We ran HSE06 on r2SCAN+rVV10 geometries on antipolar orthorhombic (Pbca) HfO2 with La on 6.25% of the cation sites and Nb on 6.25% of the cation sites (clamped to the polar phase's (001) plane at -2% biaxial strain, in its own lowest orientation, one quasi-random Hf28La2Nb2O64 cell) (remark: not checked against measurements) and found that its relative energy with respect to the ferroelectric Pca2_1 film is -47.8 meV per formula unit. When oxygen vacancy in amorphous In–Ti–O (In:Ti = 5:1) (Fermi energy at EC, chemical potential set by ½O2) is calculated with r²SCAN (remark: a learned potential made the glass; not checked against measurements; single trapped electrons weren't searched, and may be lower in hybrids; some of its traps are shallow in r2SCAN, and may ionise in a larger cell), the SD of E_form over sites (charge state 0) is 0.61 eV. When cubic zinc-blende AlN with 8.33% of the cations substituted by B and 8.33% by Y (no applied stress, one SQS realization with cell contents Al40B4Y4N48) is calculated with HSE06 on r2SCAN+rVV10 geometries (remark: not checked against measurements), the VBO vs. wurtzite phase, anion-site alignment is -0.15 eV and the CBO with respect to the wurtzite phase (anion-aligned, positive if higher than in wurtzite) is -0.90 eV. We ran RPBE on r2SCAN geometries on vacancy-mediated migration of vanadium in RhAl (rhodium aluminide) (space group No. 221) (Rh-substitutional, in a pair with V_Rh, rich limits at Δμi = 0 or zero vacancy formation energy, whichever is reached first, without other compounds) (remark: the same calculation in r2SCAN missed its lab check; an upper bound; diffusion in real samples may be far faster) and found that its activation energy of diffusion with equilibrium vacancies, Rh-rich is 4.74 eV and its activation energy of diffusion with equilibrium vacancies, Al-rich is 3.15 eV. We ran LDA on r2SCAN+rVV10 geometries on a (100) slab in vacuum with 7 cation layers cleaved from bulk rock-salt MgO (space group Fm-3m) (3×3 cell, bare, 1 Zn_Mg per 79 Å² cell, dopants in the second cation layer) (remark: the same calculation in r2SCAN+rVV10 missed its lab check) and found that its Zn dopant segregation energy from the center of the film (negative favors segregation) is -0.050 eV per Zn. We ran HSE06 on r2SCAN geometries on an H atom (neighbours Ga at 1.64 Å (which has 3 O), Zn at 2.00 Å (3 O); nearest O at 2.72 and 2.80 Å) at an O vacancy holding one H (charge -1; as H on metal; the missing O was bonded to 1 Ga and 2 Zn; nearest metals Ga at 1.8 Å, Zn at 1.9 Å, Zn at 2.5 Å, Ga at 2.9 Å and Zn at 3.4 Å) in amorphous In-Ga-Zn oxide (In:Ga:Zn = 1:3:6) (remark: such values missed their lab check, which had only other elements; a learned potential made the glass; it may ionize in a larger cell; metals trap two of the electrons, and in HSE06 such forms are almost never as stable as charge +1) and found that its ²H quadrupole coupling constant C_Q is 0.070 MHz and its quadrupolar asymmetry is 0.10. When gaseous GeCl2(py) (name: dichloro(pyridine)germanium) is calculated with binary-encounter-Bethe (BEB) theory on G0W0 levels//ωB97X-D3(BJ) (remark: not checked against measurements), the electron-impact total ionization cross section (TICS) at 70 eV is 24.1 Å², the electron-impact total ionization cross section (TICS) at 100 eV is 23.0 Å², the electron-impact total ionization cross section (TICS) at 200 eV is 17.8 Å², the electron-impact total ionization cross section (TICS) at 500 eV is 10.2 Å² and the electron-impact total ionization cross section (TICS) at 1000 eV is 6.14 Å². When an added P atom (bonded to 3 O at 1.50 to 1.60 Å and 1 P at 2.16 Å; 0.4 Å into the InP from the interface) at P on In's site (charge +2; 0.4 Å into the InP from the interface) in a stack of Al2O3 on In-terminated InP(001) is calculated with HSE06 ΔSCF (remark: atoms' shifts narrowly missed their lab check; one small model of the interface; includes a wider rearrangement of the stack; atoms move off their sites), the P 2p XPS peak shift towards higher binding energy from the mean peak position inside defect-free InP is 5.29 eV. When a gain peak (mostly the umbrella of CH3 bonded to Si) in the infrared difference spectrum (after less before, reacting groups only, field normal to the surface, 20 cm-1 line width) of the step SiMe3(NMe2) → SiMe3* + NMe2* on W(110) covered by half a monolayer of O in 3-fold hollow sites with (2×1) periodicity (supercell cross-section 1.1 nm²) is calculated with r2SCAN+rVV10 (remark: such values missed their lab check in r2SCAN+rVV10; the product may have lower forms), the harmonic frequency is 1271 1/cm. When Ni_La in A-lanthanum(III) oxide (net magnetization 1 μB (q = -2), 0 μB (q = -3)) is calculated with HISS (remark: it has rearranged away from the named sites; a lower electronic state was found; the host also self-traps holes; such values missed their lab check), the vertical luminescence energy for valence-band hole capture, initial defect charge -3 is 4.03 eV. We ran GGA-PBEsol on Sr-site co-doped Ruddlesden-Popper Sr5Ti4O13 (1 La + 1 Na per 2-formula-unit cell) (most stable configuration found, fully relaxed (zero stress), space group P1, RP cell axes ordered a ≤ b, single domain, clamped, 0 K) (remark: the same calculation in r2SCAN+rVV10 missed its lab check; functionals disagree on whether it's polar; the cell is polar, so this may be a frozen ferroelectric's response; its symmetry isn't settled) and found that its a-axis relative permittivity between −1 and +1 MV/cm is 153, its P(1 MV/cm) − P(0) along a in the stiffer sense is 12.58 μC cm⁻², its stored energy density ∫E dP from 0 to 1 MV/cm along a, in the stiffer sense is 4.61 J/cm³, its field-induced polarization along a at 1 MV/cm (softer sense) is 14.36 μC cm⁻² and its dielectric energy density under 1 MV/cm applied in the more polarizable sense along a is 4.52 J/cm³. We ran HSE on Au_Si-Li_i in Si (elemental silicon) (charge-state-specific ground-state geometry) and found that its lowest eigenvalue of the elastic dipole tensor in charge state -1, with the Fermi level at the VBM (positive for lattice expansion) is -0.3 eV, its intermediate principal component of the defect elastic dipole in charge state -1, Fermi energy at the valence-band maximum, positive for a defect that expands the host is 7.4 eV and its highest principal component of the elastic dipole tensor, P_max (charge state -1, Fermi level at the valence band maximum, positive for expansion of the host) is 8.8 eV. When an O atom (bonded to 1 In and 2 Ga; 3.18 Å from the defect) at an O vacancy with one H 3.3 Å away (charge -1; as H on metal; the missing O was bonded to 1 In and 2 Ga; the metals nearest to the vacant site are In at 1.5 Å, Ga at 1.7 Å, Ga at 2.7 Å, Ga at 3.5 Å and In at 3.7 Å) in amorphous In-Ga mixed oxide with a molar In-to-Ga ratio of 1:1 is calculated with r²SCAN (remark: not checked against measurements; a learned potential made the glass; metals trap two of the electrons, and in HSE06 such forms are almost never as stable as charge +1; without the cell's charged background, about 0.2 eV higher per unit of positive charge; with the core hole its sign may differ), the initial-state O 1s core-level shift (CLS) from the mean O binding energy in the defect-free film is -0.17 eV and the initial-state O 1s core-level binding energy shift relative to the same atom in the defect-free structure is -0.21 eV. When intact adsorbed SiMe3Cl on bare amorphous Al2O3 (coverage 0.90 per nm²) is calculated with r2SCAN on r2SCAN+rVV10 geometries (remark: one small patch, and a learned potential made the glass; at best metastable, as a reacted form is lower), the ΔVL on adsorption with respect to the adsorbate-free substrate is -1.15 eV. We ran DD-r2SCAN on S_O-Sn_Si in α-quartz silicon dioxide (net magnetization 0 μB (q = 0), 1 μB (q = -1)) (remark: one vibration describes it poorly; such values missed their lab check) and found that its S (q = 0, from the q = -1 geometry) is 85, its effective harmonic phonon energy of the q = 0 potential energy curve in the 0/-1 configuration coordinate diagram is 20 meV, its S (q = -1, from the q = 0 geometry) is 70, its effective harmonic phonon energy of the q = -1 potential energy curve in the 0/-1 configuration coordinate diagram is 25 meV, its emission linewidth at 0 K for electron capture by the 0 charge state is 0.51 eV and its luminescence band width at 0 K for capture of a hole by the defect with charge -1 is 0.61 eV. We ran r2SCAN+rVV10 on the reaction Zr(NMe2)2* + F* + Ga(NMe2)3(g) → Zr(NMe2)3* + GaF(NMe2)2(g) at the added Zr atom (originally bonded to 6 F) on (100) surface of β-ZrF4 with one ZrF4 unit added (1.54 nm^2 surface supercell) (remark: not checked against measurements; a state may be metastable) and found that its reaction energy of the ligand uptake step is -0.26 eV.